Simulation summary

Compound; System; Theory; Remark; Isotropic ⁷⁵As hyperfine coupling a [MHz]; Axial ⁷⁵As hyperfine coupling b (A∥ = a + 2b) [MHz]
zinc-blende gallium arsenide; V_As–H_i center, charge -1, spin 1/2, about C1 symmetry, nucleus: As with 4 Ga at 2.44 to 2.48 Å, 2.48 Å from the atom with the most spin; DD-PBE0 on HSE06 geometries; "this charge is never the stable one; the isotropic part lacks core polarization"; 127; 15.9